First-principles data

Ru3AuAl4 (Pmmm) by r²SCAN => bulk elastic modulus 203 GPa
Ca4As2N (I4/mmm) by r²SCAN => bulk elastic modulus 58 GPa
La₃NiRh (C2/m, monoclinic) by r²SCAN => bulk elastic modulus 37 GPa
CuGa₂ (I4/mcm, tetragonal) by r²SCAN => bulk elastic modulus 99 GPa